| crystal | system | method | remark | surface energy [J m⁻²] |
|---|---|---|---|---|
| the (011) surface of non-polar orthorhombic (Pbcn) Hf0.5Zr0.5O2 | with water at a chemical potential of -1.5 eV from a free molecule's energy at 0 K, lowest termination found | r2SCAN+rVV10 | this method missed its lab check | 1.70 |